crystal & system & theory & remark & ⁶⁷Zn NMR quadrupolar coupling parameter C_Q [MHz] & electric-field-gradient (EFG) asymmetry η \\
\hline
amorphous Ga-Zn oxide (Ga:Zn = 1:5) & Zn atom (with a share of the trapped electrons; neighbours O at 1.97, 2.02 and 2.02 Å; nearest metal Zn at 2.32 Å; 2.17 Å from the defect) at an O vacancy holding one H (charge -1; as H on metal; the missing O was bonded to 5 Zn; nearest metals Zn at 2.0 Å, Zn at 2.0 Å, Zn at 2.2 Å, Zn at 2.4 Å and Zn at 2.5 Å) & LAK on r2SCAN geometries & such values missed their lab check; a learned potential made the glass; it may ionize in a larger cell; metals trap two of the electrons, and in HSE06 such forms are almost never as stable as charge +1 & -11.4 & 0.80 \\